| Compound | System | Functional | Remark | Result |
|---|---|---|---|---|
| gas-phase reaction Hf(CH3)2Cp2 + HOSiH2OSiH2OH → Hf(OSiH2OSiH2OH)(CH3)Cp2 + CH4 | second reactant: a molecular model of a pair of neighbouring silanols; surface modeled: silica | ωB97X-D3(BJ) | - | first reactant's reacting Hf–C bond length 2.25 Å; MBO(Hf–C) for the reacting bond in the first reactant 1.07; q$_{Hirshfeld}$(Hf) in the first reactant 0.53 e; length of the reacting H–O bond in the second reactant 0.97 Å; Mayer bond index for the H-O bond that reacts in the second reactant 0.93 |
| gas-phase DEA reaction NBr$_3$ + e⁻ → NBr$_2$ + Br⁻ | - | CCSD(T)//ωB97X-D3(BJ) | not checked against measurements | thermochemical threshold E$_{th}$(0 K) -2.08 eV |
| perovskite SrTiO$_3$:In,Nb (1 In_Ti + 1 Nb_Ti per 4 f.u.) | lowest-energy config. found, stress = 0, SG P1, pseudocubic a ≤ b ≤ c | DFT-LDA | not checked against measurements; functionals disagree on how polar it is; the cell is polar, so this may be a frozen ferroelectric's response; omits the quantum motion that keeps real SrTiO3 non-polar; includes local shifts around the defects | polarization P from ionic displacements and formal charges 6.3 μC cm⁻² |
| reaction Ni(Me-amd)* → Ni* + Me-amd* on Al/Ni-terminated NiAl(110) precovered with 12.8 Al per nm² | 0.94 nm² cell, Me-amd: N,N'-dimethylacetamidinate | RPBE//rev-vdW-DF2 | the surface itself rearranges; the top lies below the separated reactants or products | energy barrier for the surface reaction from the adsorbed initial state 0.15 eV; activation barrier for the back reaction starting from separately adsorbed products -0.07 eV; change in transition-state energy from the clean surface, with both energies relative to the gas -2.60 eV |
| tetragonal (P42/nmc) Hf0.5Zr0.5O2 with Ge on 6.25% of the cation sites | clamped to the polar phase's (001) plane at -1% biaxial strain, in its own lowest orientation, one quasi-random Hf15Zr15Ge2O64 cell | DFT-LDA | the same calculation in r2SCAN+rVV10 missed its lab check | film energy relative to the polar orthorhombic phase (Pca2_1) film -2.0 meV per formula unit |
| the gas-phase addition WO2Cl2 + Si2H6 → WO(SiH3O)(SiH3)Cl2 | - | ωB97M-V//ωB97X-D3(BJ) | not checked against measurements | ΔH$_r$(T = 298 K) -76.1 kJ mol⁻¹; reaction Gibbs energy Δ$_r$G at 100 °C and 1 bar -19.1 kJ mol⁻¹; reaction Gibbs energy Δ$_r$G at 200 °C and 1 bar -3.0 kJ mol⁻¹; reaction Gibbs energy Δ$_r$G at 300 °C and 1 bar 13.2 kJ mol⁻¹; reaction Gibbs energy Δ$_r$G at 400 °C and 1 bar 29.2 kJ mol⁻¹ |
| an adlayer of NH on Si-terminated C49-TiSi2(021) (axes a < c < b) | 1.36 nm² cell | RPBE//rev-vdW-DF2 | not checked against measurements; the surface itself rearranges | average formation energy per adsorbate with respect to NH$_3$ and H$_2$ gases, 14.7 adsorbates/nm² 0.01 eV; average formation energy per adsorbate with respect to NH$_3$ and H$_2$ gases, 15.5 adsorbates/nm² 0.06 eV |
| amorphous carbon-doped silicon oxide (SiCOH) with a methyl/Si molar ratio of one third (represented by Si$_{30}$C$_{10}$O$_{55}$H$_{30}$) | one CO2 molecule, static structure, most stable location in one simulation box, center-to-nearest-atom distance in undisturbed glass: 3 Å, shortest contact: O···H 2.72 Å | r2SCAN+rVV10 | the glass is a bond-switching model | net charge of the molecule from Bader analysis -0.02 e; longest molecular bond length 1.169 Å; largest shift in position of a host atom 0.21 Å; energy cost of deforming the glass 0.02 eV |
| 4H-SiC | Zr-for-C substitution (ZrC), off-center Zr_C at the k site of the 4H polytype, q = +1, 1 unpaired electron, 1×10²⁰ defects cm⁻³, without phonon-carrier scattering, isotropic average | HSE06 (partly with r2SCAN force constants) + T-matrix and Boltzmann transport | the same calculation in r2SCAN missed its lab check on dopants that give free carriers; leaves out scattering by the defect's spin or reorientation; from a small supercell, whose images affect the defect strongly | κ$_{lat}$ at 300 K with the defects modeled as pure mass disorder 186 W m-1 K-1 |
| low-density amorphous structure of InGaZnO$_4$ at 4.75 grams per cubic centimetre | In atom (neighbours O at 2.10, 2.12, 2.13, 2.14 and 2.30 Å; H at 2.18 Å; nearest metal Zn at 2.85 Å; 2.18 Å from the defect) at an O vacancy holding two H (charge +1; as H2; the missing O was bonded to 2 In, 1 Ga and 1 Zn; nearest metals Zn at 2.2 Å, Ga at 2.3 Å, In at 2.6 Å, In at 2.6 Å and Ga at 3.2 Å) | DFT (r2SCAN) | not checked against measurements; a learned potential made the glass; this method's Ga and In couplings were 30 to 70% too small in two measured radicals; the isotropic part lacks core polarization; this form is never the stable one in HSE06 | ¹¹⁵In isotropic hyperfine coupling constant 468 MHz; smallest-magnitude principal value of the ¹¹⁵In hyperfine tensor 445 MHz; second-strongest principal hyperfine coupling to the indium-115 nucleus 448 MHz; largest-magnitude principal value of the ¹¹⁵In hyperfine tensor 511 MHz |
| monoclinic As$_2$Se$_3$ | Si-for-Se substitution (SiSe), 4e Wyckoff site, 2 As neighbours, mean distance 2.43 Å | r2SCAN+rVV10 | - | nearest-neighbor Si-Se distance (charge state +2) 2.27 Å; Δr(Si) from the lattice site, q = +2 1.73 Å; nearest-neighbor Si-Se distance (charge state +1) 2.26 Å; Δr(Si) from the lattice site, q = +1 1.60 Å; nearest-neighbor Si-As distance (charge state 0) 2.39 Å; Δr(Si) from the lattice site, q = 0 0.74 Å |
| (Gd, Nb) co-doped monoclinic HfO$_2$ (P21/c) with 6.25% Gd and 6.25% Nb on the cation sites | relaxed lattice parameters and positions (zero stress), one Hf$_{28}$Gd$_2$Nb$_2$O$_{64}$ SQS, no configurational averaging | DFT-LDA | - | ⟨ε^S⟩, static relative permittivity 18.5; smallest principal component of the clamped static dielectric tensor 14.8; middle principal static relative permittivity at fixed strain 19.3; greatest principal value of the static relative permittivity tensor at zero strain change 21.3 |